Compound; Symmetry; Functional; Result
AgBa6InPt; P312, No. 149; r2SCAN meta-GGA; "mean Bader charge (Ba) 0.97 e; mean Bader charge (Pt) -2.00 e; mean Bader charge (Ag) -1.61 e; mean Bader charge (In) -2.17 e"
BaSn3Zn; I4mm, No. 107; r2SCAN meta-GGA; bulk modulus 46 GPa
CoCuSn4; P4/mmm, No. 123; r2SCAN meta-GGA; bulk modulus 78 GPa
As2La3N4Ta2; I4/mmm, No. 139; r2SCAN meta-GGA; "electrons per atom (filled shells, As 4s) 1.5; band centre from the Fermi level (filled shells, As 4s) -10.60 eV; electrons per atom (filled shells, As 4p) 3.6; band centre from the Fermi level (filled shells, As 4p) -2.47 eV; electrons per atom (filled shells, N 2p) 4.1; band centre from the Fermi level (filled shells, N 2p) -3.77 eV"
Cl6CsNaOs; C2, No. 5; r2SCAN+rVV10; magnetic moment 0.0 μB per atom
fangite (AsS4Tl3); -; r2SCAN+rVV10; "gap slope with pressure -187 meV/GPa; computed gap slope with log volume 4.26 eV; computed least direct gap slope with log volume 4.10 eV; hydrostatic bulk modulus 22.8 GPa"
LaNiAl6; P4/mmm; r2SCAN meta-GGA; "states at the Fermi level per eV per atom of its element (La 5d) 0.29; states at the Fermi level per eV per atom of its element (La 4f) 0.11; states at the Fermi level per eV per atom of its element (Ni 3d) 0.10; states at the Fermi level per eV per atom of its element (Al 3p) 0.16"
GaNb2Ni3; Fmmm, No. 69; r2SCAN meta-GGA; "interband ε2 (0.5 eV) 56; interband ε2 (0.75 eV) 50; interband ε2 (1 eV) 41; interband ε2 (1.25 eV) 37; interband ε2 (1.5 eV) 34; interband ε2 (2 eV) 31"
AsPtY; P6_3/mmc, No. 194; r2SCAN meta-GGA; "interband ε2 (0.5 eV) 9.5; interband ε2 (0.75 eV) 35; interband ε2 (1 eV) 20; interband ε2 (1.25 eV) 19; interband ε2 (1.5 eV) 20; interband ε2 (2 eV) 14"
Li2Mg2PdRuSn2; P-4m2, No. 115; r2SCAN meta-GGA; "absorption of a small sphere in water (400 to 700 nm) 27 μm²/μm³; absorption of a small sphere in water (700 to 1350 nm) 6.4 μm²/μm³"
F6PbPt; R-3m, No. 166; r2SCAN meta-GGA; distance to the next valence band 0.10 eV
AlIrTiV; F-43m, No. 216; r2SCAN meta-GGA; magnetisation 0.60 T